According to LAK on r2SCAN geometries, a Zn atom (bonded to 4 O at 1.88 to 2.09 Å) in melt-quenched amorphous InGaZnO₄ (quench rate 3 K/ps) (defect-free, quenched sample 7) (remark: such values missed their lab check; a learned potential made the glass) has a quadrupole coupling C_Q of ⁶⁷Zn of 23.6 MHz.